alpha-quartz SiO2 (space group P3221), Zr on Si's site next to a vacancy of O, charge -1, spin 1/2, about C1 symmetry, nucleus: O with 2 Si at 1.60 to 1.62 Å, 3.63 Å from the atom with the most spin by DD-PBE0 on HSE06 geometries -> isotropic hyperfine parameter a for ¹⁷O -5.52 MHz, uniaxial hyperfine constant b of the oxygen-17 nucleus (A∥ = a + 2b) -0.73 MHz, ¹⁷O quadrupole coupling constant -5.47 MHz, integrated spin magnetization in the atom's Voronoi volume 0.021 electrons